DFT results

hexagonal CoFe(11-20) slab (space group P-6m2), 6.2 Å film by DFT (PBE) -> surface energy γ 2.06 J/m^2
monoclinic TaNb2Co8Al (space group Cm) by DFT (PBE) -> V/N 12.3 Å^3/atom
Hf2Pt2Se3S5, sheet by HSE06 hybrid DFT (remark: doubtful: it includes the strain energy of another functional's geometry) -> E_mix (reference: HfPtSe4 and HfPtS4 sheets of the same type) -20.61 meV/atom
β-Sn3N4 (space group P63/m), (0001) surface, 6.9 Å film by HSE06 hybrid DFT -> computed min. direct gap 0.886 eV; vs expt.: bulk Sn3N4 (γ, spinel, Fd-3m): band gap = 1.6 eV (direct, approximate)
LaCu2Ge2 (space group I4/mmm), (100) surface, 8.5 Å film by r²SCAN+rVV10 -> electron work function 4.05 eV
GeSiO4 (space group Pmmm), Al substituting for Ge (site 2 of 2), 1 in 6 by DFT (PBEsol) -> length of lattice vector a 2.776 angstrom, cell parameter along the b axis 6.085 angstrom, length of lattice vector c 6.114 angstrom, avg. dopant–NN distance (6 neighbors) 1.864 angstrom, change in cell volume per atom -0.399 %
trigonal ordered Mg0.25Zn0.75S0.75Te0.25 (space group P3m1), neutral tellurium vacancy, 32-atom cell, from the pure elements by DFT (PBEsol) -> energy of formation 2.28 eV
orthorhombic NbV(010) slab (space group Cmmm), 4.6 Å film by DFT (PBEsol) (remark: doubtful: it includes the strain energy of another functional's geometry) -> surface energy γ 2.44 J/m^2